| Formula | Symmetry | Functional | Remark | Result |
|---|---|---|---|---|
| Rb2VF4 | I4/mmm | r²SCAN+U shifted to the HSE06 gap | - | zero-frequency electronic refractive index 1.50; high-frequency dielectric constant ε_∞ 2.24; n at 589 nm 1.51; optical birefringence (λ → ∞) 0.004; refractive-index anisotropy at 589 nm 0.003; Abbe number (ν_d) 73 |
| CsPuSeS | R3m | r²SCAN+rVV10 | - | electron effective mass for density of states calculations 14 m_e; conduction band effective density of states N_c at 300 K 1.3e+21 cm⁻³; energy of the next same-spin conduction band above the lowest conduction band 0.07 eV; ΔE from CBM to opposite-spin CBM 0.93 eV; m_h* 0.70 m_e; DOS effective mass m*_DOS (holes) 1.0 m_e |
| BaAuZn3 | I4mm | DFT (r2SCAN) | - | mean Bader charge on barium atoms 1.28 e; mean Bader charge on gold atoms -1.05 e; mean Bader charge on zinc atoms -0.08 e |
| SbSeCl9 | P21/m | r²SCAN+rVV10 | - | nearest-neighbour Se–Cl distance 2.16 Å; nearest-neighbour Sb–Cl distance 2.34 Å |
| Sc2RuZn2 | I4/mmm | DFT (r2SCAN) | - | Sc 3d PDOS at E_F (states/eV/Sc atom) 0.32; Ru 4d PDOS at E_F (states/eV/Ru atom) 0.23; Zn 3d PDOS at E_F (states/eV/Zn atom) 0.006 |
| Ce3Ni2B2N3 | I4/mmm | DFT (r2SCAN) | metallic, and in good metals electrons carry most of the heat | ratio of bulk to shear moduli (K/G) 1.72; longitudinal speed of sound 6.05 km s⁻¹; v_t 3.46 km s⁻¹; v_m 3.84 km s⁻¹; Debye temp. 487 K; minimum phonon thermal conductivity 1.3 W/m·K |
| Ta2BAs | P63/mmc | DFT (r2SCAN) | - | formation enthalpy -0.77 eV/atom |
| Ca5YMg4 | Pmmm | DFT (r2SCAN) | metallic, and in good metals electrons carry most of the heat | ratio of bulk to shear moduli (K/G) 1.73; longitudinal speed of sound 4.90 km s⁻¹; v_t 2.80 km s⁻¹; v_m 3.11 km s⁻¹; Debye temp. 289 K; minimum phonon thermal conductivity 0.57 W/m·K |